Compound; Functional; Boundary energy [J/m²]
a Σ5(310) grain boundary in Cu; HSE06 (VASP, on a learned potential's structure, mesh ang: 14); 0.807